DFT results

mTASK run on ZrBa₂Li₂S₅ (C2/m, no. 12), (010) facet, slab thickness = 8.0 Å finished: electron affinity χ = 1.82 eV
r²SCAN run on TlCdInBr6 (P312), (11-20) surface, 14.0 Å film finished: electron affinity χ = 4.18 eV
optPBE-vdW run on CaMg₂PBi (P3m1, no. 156), (112̄0) facet, slab thickness = 8.9 Å finished: electron affinity χ = 3.55 eV
HSE06 run on Mg2Si3O8 (C2/m), (110) surface, 14.2 Å film finished: electron affinity χ = 2.31 eV
PBEsol run on SnTe2 (Pa-3), (110) surface, 10.6 Å film finished: electron affinity χ = 3.75 eV
vdW-DF2 run on Ga₂BN₃ (Imm2, no. 44), (100) facet, slab thickness = 8.8 Å finished: electron affinity χ = 3.80 eV
PBEsol run on YHOSe (P2₁/m, no. 11), (100) facet, slab thickness = 10.3 Å finished: electron affinity χ = 3.07 eV
HSE06 run on rhenium ditelluride, neutral missing tellurium atom (site 3 of 4) in a sheet, cell size N_atoms = 36 finished: electron affinity χ = 3.66 eV
PBEsol run on lithium hexahydridoplatinate(IV) (Fm3̄m, no. 225), (111) facet, slab thickness = 3.8 Å finished: electron affinity χ = 2.52 eV
r2SCAN+D3(BJ)+SOC run on SnCsFBr₂ (P2₁/m, no. 11), (010) facet, slab thickness = 13.1 Å (remark: doubtful: the cells may differ in a second way, such as a distortion that only some of them made, so their differences needn't come from the stated change) finished: electron affinity χ = 2.22 eV
PBEsol run on ScFrSe₂ (P6₃/mmc, no. 194), (112̄0) facet, slab thickness = 6.0 Å finished: electron affinity χ = 2.67 eV
PBEsol run on TlAsSe₃ (P2₁, no. 4), (100) facet, slab thickness = 14.3 Å finished: electron affinity χ = 3.83 eV
PBEsol run on B₃P₂As (P3m1, no. 156), (112̄0) facet, slab thickness = 6.5 Å finished: electron affinity χ = 5.11 eV
r2SCAN-L run on Zr2TiS4Se2 (Cm), sheet, 2 layers finished: electron affinity χ = 5.38 eV
r²SCAN run on SnMg₃SrN₄ (Cm, no. 8), (010) facet, slab thickness = 6.9 Å finished: electron affinity χ = 3.57 eV
r²SCAN run on KH2MnPO5 (Pmn21), (100) surface, 5.7 Å film (remark: not the ground state) finished: electron affinity χ = 1.74 eV
rev-vdW-DF2 run on SiSb2Te4 (R-3m), sheet, 1 layer finished: electron affinity χ = 4.28 eV
PBEsol run on TiLiCsF₆ (P312, no. 149), (112̄0) facet, slab thickness = 10.6 Å finished: electron affinity χ = 4.28 eV
HSE06 run on ZnHgSe₂ (I4̄2d, no. 122), (110) facet, slab thickness = 8.3 Å finished: electron affinity χ = 4.16 eV
r²SCAN run on Zn₃Mg₂S₂Te₃ (R3m, no. 160), (112̄0) facet, slab thickness = 8.4 Å finished: electron affinity χ = 3.24 eV
r²SCAN run on Zr4S7Se (Cm), sheet, 1 layer finished: electron affinity χ = 5.27 eV
HSE12+SOC run on molybdenum ditelluride, chromium atom occupying a molybdenum lattice site in a sheet, 1/12 substitution finished: electron affinity χ = 3.72 eV
EV93 run on Pd₂SeS₃ (Pc, no. 7), nanosheet, layer count 3 finished: electron affinity χ = 4.19 eV
HSE06 run on Hg₂Cd₂STe₃ (R3m, no. 160), (112̄0) facet, slab thickness = 6.7 Å finished: electron affinity χ = 3.99 eV